GGA-PBEsol gives K2Ba2W3O12 (P1) a calculated E_gap of 4.30 eV.